With PBEsol, we obtain for a two-dimensional (2D) nanosheet of BiSbSeTe₂ (+1% in-plane biaxial strain) (remark: doubtful) an ionization potential of 5.1 eV.

Calculations on a two-dimensional (2D) nanosheet of PtHfSSe₃ (+3% in-plane biaxial strain) with r2SCAN (remark: doubtful) yield an ionization potential of 6.0 eV.

Calculations on a two-dimensional (2D) nanosheet of GaInSSe with BLYP (remark: doubtful) yield an ionization potential of 5.8 eV.

Calculations on a two-dimensional (2D) nanosheet of InBi₂Sb₃S₉ with revPBE (remark: doubtful) yield an ionization potential of 5.7 eV.

Calculations on a sheet of WS2 with rSCAN yield an ionization potential of 6.0 eV.

With PBEsol, we obtain for a two-dimensional (2D) nanosheet of BiSb₃Se₆ (+1.5% in-plane biaxial strain) an ionization potential of 5.6 eV.

Calculations on a sheet of Sb2Te3 (-1.5% biaxial strain in its plane) with PBE yield an ionization potential of 4.9 eV.

With r2SCAN, we obtain for a sheet of Sb2Se2Te (remark: doubtful) an ionization potential of 5.1 eV.

With HSE06, we obtain for a sheet of W2MoS6 (+1% biaxial strain in its plane) an ionization potential of 6.2 eV.

Calculations on a two-dimensional (2D) nanosheet of Sb₂SeTe₂ (+1% in-plane biaxial strain) with HSE06@PBE yield an ionization potential of 5.3 eV.

With HSE06@PBE, we obtain for a two-dimensional (2D) nanosheet of cadmium sulfide an ionization potential of 5.8 eV.

Calculations on a two-dimensional (2D) nanosheet of BiSbI₆ with PBEsol yield an ionization potential of 6.2 eV.

Calculations on a two-dimensional (2D) nanosheet of GeSSe (-1.6% in-plane biaxial strain) with r2SCAN (remark: doubtful) yield an ionization potential of 5.8 eV.

With HSEsol, we obtain for a two-dimensional (2D) nanosheet of titanium disulfide an ionization potential of 6.2 eV.

Calculations on a two-dimensional (2D) nanosheet of tin diselenide (using the SnS₂ cell parameters) with PBEsol yield an ionization potential of 5.5 eV.

Calculations on a two-dimensional (2D) nanosheet of Sn₃Se₅S with PBEsol (remark: doubtful) yield an ionization potential of 6.2 eV.

With HSE06@PBE, we obtain for a two-dimensional (2D) nanosheet of Mo₃WS₈ (+4.5% uniaxial strain along the shortest lattice vector, other dimensions fixed) an ionization potential of 5.9 eV.

With MS2, we obtain for a sheet of PtS2 an ionization potential of 6.6 eV.

Calculations on a sheet of Ba3SnO4 (+2% uniaxial strain along a shortest lattice vector) with PBEsol (remark: doubtful) yield an ionization potential of 3.6 eV.

With HSE06@PBE, we obtain for a two-dimensional (2D) nanosheet of indium monoselenide (uniaxial strain ε_yy = -0.8%, y in-plane and ⊥ shortest lattice vector) an ionization potential of 6.4 eV.

With PBE, we obtain for a sheet of As2S3 (on the lattice of As2Se3) an ionization potential of 5.7 eV.

With PBE0@PBE, we obtain for a sheet of NbOBrI an ionization potential of 6.2 eV.

With HSE06@PBE, we obtain for a sheet of As2O3 an ionization potential of 6.9 eV.

With r2SCAN, we obtain for a two-dimensional (2D) nanosheet of MoWS₄ an ionization potential of 6.0 eV.